At the DFT-PBEsol level, corundum vanadium trioxide (+1.2% uniaxial strain along [0001]) shows a mean ε_trans of -0.458 %.